When an O atom (bonded to 1 Ga and 2 Zn; to 1 In, 1 Ga and 2 Zn without the defect; 2.52 Å from the defect) at an O vacancy (charge +2; the missing O was bonded to 1 Ga and 2 Zn; nearest metals Zn at 2.2 Å, Zn at 2.4 Å, Ga at 2.5 Å, Ga at 2.7 Å and Ga at 2.7 Å) in a-InGaZnO4 (cooling rate 270 K/ps) is calculated with HSE06 on r²SCAN geometries (remark: such values missed their lab check; a learned potential made the glass; includes a lasting rearrangement of the glass; the sign means little, as η is near 1), the oxygen-17 quadrupolar coupling C_Q is -4.50 MHz.